Calculated properties

compound	symmetry	experiment	functional	remark	result
CrNi2O24P6V3	P1, No. 1	-	r²SCAN+U shifted to the HSE06 gap	-	long-wavelength refractive index 1.98; high-frequency relative permittivity 3.94; real part of the complex refractive index at 589 nm 1.69; zero-frequency electronic birefringence Δn(0) 0.181; birefringence at 589 nm 0.253; photon energy at which the direct absorption coefficient reaches 1 μm⁻¹ 1.50 eV
Ho2O7Ru2 pyrochlore	-	-	r²SCAN shifted to the HSE06 gap	4f levels left out	long-wavelength refractive index 2.57; high-frequency relative permittivity 6.60; real part of the complex refractive index at 589 nm 2.88; photon energy at which the direct absorption coefficient reaches 1 μm⁻¹ 1.86 eV; calculated absorption edge offset above Eg 0.29 eV; photon energy at which the direct absorption coefficient reaches 10 μm⁻¹ 2.04 eV
Hf2ON2	Cc	-	r²SCAN shifted to the HSE06 gap	-	long-wavelength refractive index 2.52; high-frequency relative permittivity 6.33; real part of the complex refractive index at 589 nm 2.63; zero-frequency electronic birefringence Δn(0) 0.144; birefringence at 589 nm 0.169; Abbe number Vd 18
AsBrCaMg	R-3m, No. 166	-	r²SCAN+rVV10 shifted to the HSE06 gap	-	long-wavelength refractive index 2.32; high-frequency relative permittivity 5.37; real part of the complex refractive index at 589 nm 2.48; zero-frequency electronic birefringence Δn(0) 0.031; birefringence at 589 nm 0.054; Abbe number Vd 11
Ag3LiO8Pd3	C2/m, No. 12	-	r²SCAN shifted to the HSE06 gap	-	long-wavelength refractive index 2.84; high-frequency relative permittivity 8.05; real part of the complex refractive index at 589 nm 3.21; zero-frequency electronic birefringence Δn(0) 0.122; birefringence at 589 nm 0.151; photon energy at which the direct absorption coefficient reaches 1 μm⁻¹ 1.42 eV
F11NaPdZr2	C2/m, No. 12	-	r²SCAN shifted to the HSE06 gap	-	long-wavelength refractive index 1.50; high-frequency relative permittivity 2.26; real part of the complex refractive index at 589 nm 1.52; zero-frequency electronic birefringence Δn(0) 0.029; birefringence at 589 nm 0.031; Abbe number Vd 57
Na2AcIrH8	P-3m1	-	r²SCAN shifted to the HSE06 gap	-	long-wavelength refractive index 2.06; high-frequency relative permittivity 4.26; real part of the complex refractive index at 589 nm 2.15; zero-frequency electronic birefringence Δn(0) 0.078; birefringence at 589 nm 0.074; Abbe number Vd 17
K2NaNpO5	Immm, No. 71	-	r²SCAN shifted to the HSE06 gap + spin-orbit coupling	-	long-wavelength refractive index 1.83; high-frequency relative permittivity 3.33; real part of the complex refractive index at 589 nm 1.89; zero-frequency electronic birefringence Δn(0) 0.032; birefringence at 589 nm 0.010; Abbe number Vd 16
AgMgO6Se2	C2/m, No. 12	-	r²SCAN shifted to the HSE06 gap	-	long-wavelength refractive index 2.08; high-frequency relative permittivity 4.32; real part of the complex refractive index at 589 nm 3.14; zero-frequency electronic birefringence Δn(0) 0.549; birefringence at 589 nm 2.503; photon energy at which the direct absorption coefficient reaches 1 μm⁻¹ 2.18 eV
tungsten ditelluride	P-6m2, No. 187	-	r²SCAN shifted to the HSE06 gap + spin-orbit coupling	-	long-wavelength refractive index 3.76; high-frequency relative permittivity 14.1; real part of the complex refractive index at 589 nm 4.25; zero-frequency electronic birefringence Δn(0) 0.849; birefringence at 589 nm 0.774; photon energy at which the direct absorption coefficient reaches 1 μm⁻¹ 1.09 eV
BF4H4N	Pnma, No. 62	-	r²SCAN+rVV10 shifted to the HSE06 gap	-	long-wavelength refractive index 1.37; high-frequency relative permittivity 1.88; real part of the complex refractive index at 589 nm 1.38; zero-frequency electronic birefringence Δn(0) 0.009; birefringence at 589 nm 0.009; Abbe number Vd 140
Li3NdTb2Se6	C2/m	-	r²SCAN shifted to the HSE06 gap	-	long-wavelength refractive index 2.48; high-frequency relative permittivity 6.16; real part of the complex refractive index at 589 nm 2.67; zero-frequency electronic birefringence Δn(0) 0.111; birefringence at 589 nm 0.150; photon energy at which the direct absorption coefficient reaches 1 μm⁻¹ 3.31 eV
S4SeZn5	I-4m2, No. 119	-	r²SCAN shifted to the HSE06 gap	-	long-wavelength refractive index 2.32; high-frequency relative permittivity 5.40; real part of the complex refractive index at 589 nm 2.43; zero-frequency electronic birefringence Δn(0) 0.001; birefringence at 589 nm 0.000; Abbe number Vd 17
CrIrO6Y	P-31c, No. 163	-	r²SCAN+U shifted to the HSE06 gap	-	long-wavelength refractive index 2.79; high-frequency relative permittivity 7.79; real part of the complex refractive index at 589 nm 0.53; zero-frequency electronic birefringence Δn(0) 0.326; birefringence at 589 nm 0.745; photon energy at which the direct absorption coefficient reaches 1 μm⁻¹ 1.59 eV
potassium cyanate	R3m, No. 160	-	r²SCAN shifted to the HSE06 gap	-	long-wavelength refractive index 1.48; high-frequency relative permittivity 2.20; real part of the complex refractive index at 589 nm 1.50; zero-frequency electronic birefringence Δn(0) 0.329; birefringence at 589 nm 0.347; Abbe number Vd 53
melilite-type Ba2Ge2OS6Zn	-	-	r²SCAN shifted to the HSE06 gap	-	long-wavelength refractive index 2.11; high-frequency relative permittivity 4.45; real part of the complex refractive index at 589 nm 2.18; zero-frequency electronic birefringence Δn(0) 0.082; birefringence at 589 nm 0.091; Abbe number Vd 21
AgAl2Cl5O	Pbca, No. 61	-	r²SCAN shifted to the HSE06 gap	-	long-wavelength refractive index 1.64; high-frequency relative permittivity 2.69; real part of the complex refractive index at 589 nm 1.66; zero-frequency electronic birefringence Δn(0) 0.013; birefringence at 589 nm 0.014; Abbe number Vd 48
calcium gallate	Fd-3m, No. 227	CaGa2O4 (phase not stated): refractive index 1.778 (at 589 nm, greatest principal value)	r²SCAN shifted to the HSE06 gap	-	long-wavelength refractive index 1.86; high-frequency relative permittivity 3.45; real part of the complex refractive index at 589 nm 1.89; Abbe number Vd 43; photon energy at which the direct absorption coefficient reaches 1 μm⁻¹ 4.95 eV; calculated absorption edge offset above Eg 0.40 eV
BiGaSe3	P21/m, No. 11	-	r²SCAN shifted to the HSE06 gap + spin-orbit coupling	-	long-wavelength refractive index 3.12; high-frequency relative permittivity 9.76; real part of the complex refractive index at 589 nm 3.43; zero-frequency electronic birefringence Δn(0) 0.567; birefringence at 589 nm 0.688; photon energy at which the direct absorption coefficient reaches 1 μm⁻¹ 1.40 eV
Ba6Lu2Mo3O18	R-3m, No. 166	-	r²SCAN shifted to the HSE06 gap	-	long-wavelength refractive index 2.19; high-frequency relative permittivity 4.78; real part of the complex refractive index at 589 nm 2.27; zero-frequency electronic birefringence Δn(0) 0.054; birefringence at 589 nm 0.058; Abbe number Vd 18
strontium aluminum fluoride	C2/c, No. 15	-	r²SCAN shifted to the HSE06 gap	-	long-wavelength refractive index 1.38; high-frequency relative permittivity 1.90; real part of the complex refractive index at 589 nm 1.38; zero-frequency electronic birefringence Δn(0) 0.007; birefringence at 589 nm 0.007; Abbe number Vd 120
La2NaPaSe6	R3, No. 146	-	r²SCAN+rVV10 shifted to the HSE06 gap	-	long-wavelength refractive index 2.44; high-frequency relative permittivity 5.96; real part of the complex refractive index at 589 nm 2.64; zero-frequency electronic birefringence Δn(0) 0.022; birefringence at 589 nm 0.018; Abbe number Vd 8.4
BiCsO8Se2	R-3, No. 148	-	r²SCAN shifted to the HSE06 gap	-	long-wavelength refractive index 1.78; high-frequency relative permittivity 3.16; real part of the complex refractive index at 589 nm 1.81; zero-frequency electronic birefringence Δn(0) 0.017; birefringence at 589 nm 0.018; Abbe number Vd 32
Mo2Si4O7(PO4)4	P-1	-	r²SCAN+U shifted to the HSE06 gap	-	long-wavelength refractive index 1.67; high-frequency relative permittivity 2.77; real part of the complex refractive index at 589 nm 1.69; zero-frequency electronic birefringence Δn(0) 0.131; birefringence at 589 nm 0.148; Abbe number Vd 32
Cs4O12PbU3	Im-3m, No. 229	-	r²SCAN shifted to the HSE06 gap	-	long-wavelength refractive index 2.10; high-frequency relative permittivity 4.43; real part of the complex refractive index at 589 nm 2.17; Abbe number Vd 21; photon energy at which the direct absorption coefficient reaches 1 μm⁻¹ 3.90 eV; calculated absorption edge offset above Eg 0.17 eV
AsK3Mg2O6	C2/m, No. 12	-	r²SCAN shifted to the HSE06 gap	-	long-wavelength refractive index 1.75; high-frequency relative permittivity 3.07; real part of the complex refractive index at 589 nm 1.77; zero-frequency electronic birefringence Δn(0) 0.009; birefringence at 589 nm 0.009; Abbe number Vd 49
Ba3CeSe7	Imm2, No. 44	-	r²SCAN+rVV10 shifted to the HSE06 gap	-	long-wavelength refractive index 2.58; high-frequency relative permittivity 6.68; real part of the complex refractive index at 589 nm 3.42; zero-frequency electronic birefringence Δn(0) 0.127; birefringence at 589 nm 0.668; photon energy at which the direct absorption coefficient reaches 1 μm⁻¹ 1.85 eV
ZrS2	P63mc	ZrS2 (CdI2 type, P-3m1): electronic permittivity 9.23 (in the basal plane, 298 K, infrared reflectance); ZrS2 (P-3m1): refractive index 3.14 (in the basal plane)	r²SCAN+rVV10 shifted to the HSE06 gap	-	long-wavelength refractive index 2.81; high-frequency relative permittivity 7.89; real part of the complex refractive index at 589 nm 3.22; zero-frequency electronic birefringence Δn(0) 0.420; birefringence at 589 nm 0.641; photon energy at which the direct absorption coefficient reaches 1 μm⁻¹ 2.54 eV
C24H32Br2N4O6	P-1, No. 2	-	r²SCAN+rVV10 shifted to the HSE06 gap	-	long-wavelength refractive index 1.72; high-frequency relative permittivity 2.95; real part of the complex refractive index at 589 nm 1.76; zero-frequency electronic birefringence Δn(0) 0.353; birefringence at 589 nm 0.403; Abbe number Vd 25
NaAs2S3	Cm	-	r²SCAN+rVV10 shifted to the HSE06 gap	-	long-wavelength refractive index 2.41; high-frequency relative permittivity 5.83; real part of the complex refractive index at 589 nm 2.62; zero-frequency electronic birefringence Δn(0) 0.378; birefringence at 589 nm 0.514; photon energy at which the direct absorption coefficient reaches 1 μm⁻¹ 2.79 eV
OSe4Sr5	I4, No. 79	-	r²SCAN+rVV10 shifted to the HSE06 gap	-	long-wavelength refractive index 2.14; high-frequency relative permittivity 4.56; real part of the complex refractive index at 589 nm 2.23; zero-frequency electronic birefringence Δn(0) 0.004; birefringence at 589 nm 0.003; Abbe number Vd 16
K4BaU3O12	Im-3m	-	r²SCAN shifted to the HSE06 gap + spin-orbit coupling	-	long-wavelength refractive index 1.92; high-frequency relative permittivity 3.69; real part of the complex refractive index at 589 nm 1.97; Abbe number Vd 23; photon energy at which the direct absorption coefficient reaches 1 μm⁻¹ 3.63 eV; calculated absorption edge offset above Eg 0.29 eV